In_Zr in monoclinic ZrO₂ (charge -1, atom: Zr with 7 O at 2.00 to 2.29 Å, 3.9 Å from the defect) was studied in r2SCAN ΔSCF (remark: such values missed their lab check, which had only other elements), where its Zr 3d binding energy shift with respect to the pristine bulk equals -0.28 eV, its Zr 3d initial-state CLS vs. defect-free bulk equals -0.29 eV and its screening contribution to the Zr 3d binding-energy shift with respect to the pristine crystal equals 0.01 eV.